HSE06-D3(BJ)//r2SCAN+rVV10 with a ωB97M-V cluster correction gives the reaction O-H* + Al(NMe2)3 → O-Al(NMe2)2* + HNMe2 (first ligand exchange) on α-cristobalite SiO2(101) with a single-silanol density of 4.9 nm⁻² (calculated in a cell of 1.63 square nanometers) (remark: not checked against measurements) an adsorption energy before reaction (negative if bound) of -1.63 eV, a reaction energy (from the separated reactants to the separated products) of -1.43 eV, a reaction energy (from the separated reactants to the adsorbed products, before desorption) of -3.25 eV and a desorption energy of the gaseous product of 1.81 eV.
ωB97M-V/SMD//B3LYP-D4 with no outer waters gives the aqueous conversion of [Pb(C2H5O7P2)(H2O)3]⁻ (roughly square pyramidal, singlet, ligand bound by 2 phosphoryl O, protonated at alcohol O and phosphoryl O) to [Pb(C2H5O7P2)(H2O)]⁻ (seesaw, singlet, ligand bound by 3 phosphoryl O, protonated at alcohol O and phosphoryl O) (balanced by liquid water; ligand, in any protonation state: 1-hydroxyethane-1,1-diphosphonate) (remark: not checked against measurements) a standard Gibbs energy change at 25 °C of -28.3 kJ/mol.
DD-PBE0 on HSE06 geometries predicts that the Si–vacancy complex (Si_{Hf}–V_{Hf}) in hafnon (hafnium silicate) (charge 0, spin 1, about C1 symmetry, nucleus: Si with 4 O at 1.59 to 1.67 Å, part of the defect, 3.97 Å from the atom with the most spin) (remark: the isotropic part lacks core polarization) has an isotropic ²⁹Si hyperfine coupling a of 0.05 MHz and an axial ²⁹Si hyperfine coupling b (A∥ = a + 2b) of -0.21 MHz.
PBEsol (partly with r2SCAN force constants) + T-matrix predicts that Pb substituting for Ga in β-gallium oxide in C2/m, monoclinic (Ga_oct site, defect charge +1) (remark: not checked against measurements; the defect's scattering is probably a little low; a charged defect's resonance can depend on the cell's size) has a lowest resonant phonon-scattering frequency (sharp or broad, from the scattering phase shifts) of 2.1 THz.
r2SCAN+rVV10 gives ZrO2 + 6.25 at.% Mg (cation basis), orthorhombic Pbca, antipolar, with 3.12% of O sites empty to balance the dopant charge (in-plane lattice fixed to the polar phase's (001) plane at 0% biaxial strain, most stable orientation of this phase, one Zr30Mg2O62 special quasirandom structure) an effective coordination number of Mg of 5.6, a mean bond length of Mg of 2.127 Å, an effective coordination number of Zr of 6.7, a mean bond length of Zr of 2.147 Å, an effective coordination number of O of 3.4 and a mean bond length of O of 2.146 Å.
RPBE gives a C₃≡Si• defect near the nitrided SiO2/4H-SiC interface on the (0001) and (000-1) faces (0.7 Å into the 4H-SiC from interface 1, the Si face, (0001), of 4H-SiC against nitrided SiO2, total charge 0, reaction: Si-H + HF → Si-F + H2) (remark: one path at one site in one model; not checked against measurements) an energy of the initial state relative to the neutral passivated site alone and HF in the gas of 0.51 eV, an energy of the transition state relative to the neutral passivated site alone and HF in the gas of 2.14 eV and a reaction energy from separated reactants to separated products of -1.05 eV.
PBEsol on r2SCAN geometries gives Li substituting for Ti in orthorhombic titanium disilicide in Cmcm, orthorhombic (rich limits from the elemental reference phases or the onset of spontaneous vacancy formation, neglecting secondary compound phases) (remark: not checked against measurements) a solution energy (Ti-rich, Li from bulk Li) of 2.27 eV and a solution energy (Si-rich, Li from bulk Li) of 0.26 eV.
r2SCAN on HSE06 geometries predicts that the Mg–vacancy complex (Mg_{In}–V_{P}) in zinc-blende indium phosphide in F-43m, cubic (charge +1, spin 1/2, about C3v symmetry, nucleus: Mg with 3 P at 2.46 Å, part of the defect, 4.65 Å from the atom with the most spin) (remark: this charge is never the stable one) has a quadrupole coupling eQVzz/h of ²⁵Mg of 23.6 MHz and a net spin on the atom (in its Voronoi cell) of 0.044 electrons.
r2SCAN ΔSCF on r2SCAN+rVV10 geometries gives a surface Al atom (bonded to 3 N, and to As of the adsorbate; level with the adsorbate-free surface's top heavy atom; one of 2 alike) beside reacted AsH3 (split into AsH2 (on Al) and H (on N)) on clean (10-10) surface of AlN (1.08 nm⁻² coverage) (remark: its lab check passed, but had no case like this; other products may be lower) a core-level Al 2p3/2 binding-energy shift (relative to the substrate's own line) of 0.21 eV, an initial-state part of the Al 2p3/2 shift (relative to the substrate's own line) of 0.28 eV and a final-state (screening) part of the Al 2p3/2 shift (relative to the substrate's own line) of -0.07 eV.
r2SCAN+rVV10 gives a regular Si-O bond near the interface of HfO2/SiO2 on Si(110) (1.0 Å into the amorphous SiO2 from interface 1, the upper (110) face of Si against SiO2, total charge 0, reaction: among the atoms of Si-O + H2, a step that breaks H-H and forms O-H and Si-H) (remark: one path at one site in one model; a more direct path may be much lower; may include a change elsewhere in the stack; not checked against measurements) an energy of the transition state relative to the neutral site alone and H2 in the gas of 2.11 eV.
r2SCAN gives Li diffusion by exchange with a vacancy in trigonal diniobium nitride in P-31m, trigonal (Nb-site substitutional–vacancy pair, vacancy also on the Nb site) (remark: not checked against measurements) a solute-vacancy binding energy (positive if they attract) of 0.31 eV.
r2SCAN+rVV10 gives polar orthorhombic Hf0.5Zr0.5O2 (S.G. 29, Pca21), 1.56% O site vacancies, uncompensated (Hf16Zr16O63 SQS (one configuration), (111) film strained biaxially by 0%, collective polarization reversal, o-t-o path) (remark: this method missed its lab check; real films switch at far lower fields) an intrinsic coercive field from the path's steepest slope (forward) of 14.7 MV/cm and an intrinsic coercive field from the path's steepest slope (backward) of 14.5 MV/cm.